the baddeleyite-type ScOF(010) surface (film thickness 5.1 Å) was studied in r2SCAN meta-GGA, where its electron affinity equals 0.88 eV.
Within HSEsol, the ZnO(001) surface [Pnma, orthorhombic] (film thickness 13.0 Å) is found to have an electron affinity of 3.81 eV. As measured, ZnO (P63mc) has an electron affinity of 4.3 eV.
the GaAlAsSb(010) surface [Pmc21, orthorhombic] (film thickness 14.4 Å) was studied in HSE12s, where its electron affinity equals 4.07 eV.
Within r2SCAN meta-GGA, the In5N2PAs2(100) surface [Imm2, orthorhombic] (film thickness 3.9 Å) is found to have an electron affinity of 3.81 eV.
Within vdW-DF2, the ordered Cd0.5Zn0.5S(010) surface [Pna21, orthorhombic] (film thickness 11.9 Å) is found to have an electron affinity of 4.61 eV.
The (010) surface of YbBr2 [Pnnm] (10.1 Å film) was studied in SCAN+rVV10 (remark: 4f levels left out), where its electron affinity equals 2.67 eV.
A sheet of ZrW2O8 was studied in r²SCAN+rVV10, where its electron affinity equals 5.19 eV.
Within r²SCAN+D4, an atomically thin sheet of TeS2 [C2, monoclinic] (2L) is found to have an electron affinity of 3.88 eV.